## Al occupying Ru sites at the coincidence-lattice interface of RuAl(110) against Ti-terminated TiN(111), antisite at the most open Ru position, 1.64 nm² per antisite, 13:21 matched surface cells, 11.3° in-plane twist, 1.7% and -1.2% strain on TiN
DFT-r2SCAN results
remark: not checked against measurements; an idealized interface, with no sites tried inside the TiN
segregation energy from a substitutional site in bulk RuAl (negative if bound): 0.57 eV